Calculated properties

Formula & Case & Functional & Remark & Result \\
\hline
SiGe (110)/BiFeO$_{3}$ (11$\bar{2}$0) junction & - & r²SCAN+rVV10 & - & W$_{sep}$ 2.54 J/m^2; smallest cross-interface atomic separation 1.66 Å; interface dipole potential 0.42 eV \\
Ti (10$\bar{1}$0)/CaZn$_{2}$As$_{2}$ (10$\bar{1}$1) junction & - & r²SCAN+rVV10 & this method failed a lab check: work of separation & W$_{sep}$ 2.16 J/m^2 \\
Bi-on-As substitutional defect at the interface of In$_{0.5}$Al$_{0.5}$As on (001)-oriented In$_{0.5}$Ga$_{0.5}$As & 1.44×10¹⁴ per cm² & HSE06 & - & E(As site, bulk In$_{0.5}$Ga$_{0.5}$As) − E(main interface site) 0.00 eV; energy relative to the main interface site (As site, third atomic layer of In$_{0.5}$Ga$_{0.5}$As) 0.00 eV; energy difference ΔE for As-site substitution in the first In$_{0.5}$Ga$_{0.5}$As atomic layer, measured from the main interface site 0.08 eV; E(As site, bulk In$_{0.5}$Al$_{0.5}$As) − E(main interface site) 0.16 eV \\
AgRe in contact with amorphous HfO$_{2}$ & - & r²SCAN with HSE06 band edges & a learned potential made the glass; doubtful & Schottky barrier Φ$_{p}$ 3.976 eV \\